DFT (r2SCAN) run on Zr (#194), Mn on Zr's site at the I2 stacking fault on (0001) finished: d_NN(Mn), site closest to fault plane = 3.143 Å, Mn nearest-neighbour distance far from the fault plane = 3.129 Å, ΔV_rel at a site remote from the fault plane = -7.7 Å3